NbCo₃Al₂ in P4/mmm, tetragonal by MACE-MPA-0 (machine-learned potential) -> elastic constant C44 102.0 GPa, Poisson's ratio (Hill average) 0.288, longitudinal speed of sound in a polycrystal 6.631 km/s, transverse speed of sound in a polycrystal 3.616 km/s, elastic Debye temperature 516.2 K
BaNbP₂O₈ in C2/m, monoclinic by SCAN+rVV10 (remark: doubtful: the average over energy may be far from the value at the Fermi level itself, and can even change the other way) -> density of states within about 0.4 eV of the Fermi level 0.421 states/eV per atom
ordered CdSn₀.₅Ge₀.₅PAs in C2, monoclinic by MACE-MPA-0 (machine-learned potential) -> bulk modulus 58 GPa
Sc5CN4 in I4/m, neutral N vacancy, 30-atom cell, from the pure elements by TM (remark: doubtful: it includes the strain energy of another functional's geometry) -> defect formation energy 2.1 eV
Ti₃ZnN in P6₃/mmc, hexagonal, oxygen-on-nitrogen substitution, substituted fraction x = 1/6 by HSE06 -> substitution energy -1.5 eV
InAl₄BAs₆ in P3m1, trigonal, zinc-on-indium substitution, substituted fraction x = 1/4 by r2SCAN -> substitution energy -0.1 eV
Na6CdGe2 in C2/m, neutral Na-on-Cd antisite, 36-atom cell by r2SCAN (remark: doubtful) -> density of states within about 0.4 eV of the Fermi level 0.262 states/eV per atom
Cu₂ZrS₃ in P2₁/m, monoclinic by HSE06+D3 -> computed band gap 1.5 eV
Hf2Ni3CuAl2 in P3m1 by PBEsol -> volume 14 Å³ per atom
Sr₃Zn₃Al in P-1, triclinic, neutral zinc-on-strontium antisite (7-fold site), supercell size: 28 atoms by HSE12 -> density of states within about 0.4 eV of the Fermi level 0.493 states/eV per atom
ordered Sc₂AgIn₀.₅Al₀.₅ in R-3m, rhombohedral by PET-OMat-S (machine-learned potential) -> shear modulus (Hill average) 31.65 GPa, Young's modulus (Hill average) 83.20 GPa, elastic constant C11 134.8 GPa, elastic constant C12 51.57 GPa, elastic constant C13 38.43 GPa, elastic constant C33 146.0 GPa
TiCoGe in Pnma, orthorhombic, aluminum-on-germanium substitution, substituted fraction x = 1/8 by PBEsol -> substitution energy 0.9 eV